Simulation summary

With r2SCAN, we obtain for SnPt6Cr (space group No. 123) an electric field gradient (EFG) V_zz at chromium nuclei of -0.75 ×10²¹ V/m², an absolute value of the nuclear quadrupole coupling constant of chromium of 2.73 MHz and a highest Cr NQR frequency of 1.37 MHz. With r2SCAN, we obtain for CuPtLa2Ge2 (space group No. 187) an electric field gradient (EFG) V_zz at platinum nuclei of 34.5 ×10²¹ V/m² and an asymmetry parameter of the electric field gradient at Pt of 0.00. Calculations on IrPdZn4 (space group C2/m) with r2SCAN yield an electric field gradient (EFG) V_zz at iridium nuclei of -22.0 ×10²¹ V/m², an asymmetry parameter of the electric field gradient at Ir of 0.52, an absolute value of the nuclear quadrupole coupling constant of iridium of 435 MHz and a highest Ir NQR frequency of 227 MHz. Calculations on PtRh2Mn (space group No. 119) with r2SCAN yield an electric field gradient (EFG) V_zz at platinum nuclei of 3.01 ×10²¹ V/m² and an asymmetry parameter of the electric field gradient at Pt of 0.00.